Formula	Space group	Functional	D_calc [g cm⁻³]	Energy above the convex hull of competing phases [meV/atom]	E_coh per atom [eV per atom]	Electronic density of states at the Fermi level N(E_F) [per eV per atom]
Hf5Ti2B2	P21/m	r2SCAN	10.90	19	6.33	0.58